{"formula": "Ni5Si", "sg": "P-62m", "case": "(10-10) surface, 7.3 Å film", "xc": "HSE", "vacuum work function [eV]": 4.51}
{"formula": "Cd4MgSe5", "case": "(010)-oriented film, ~9 Å slab cut parallel to {110} of the cubic parent structure, with Te occupying the outermost Se sites", "xc": "r²SCAN", "ionization potential (IP) [eV]": 5.52}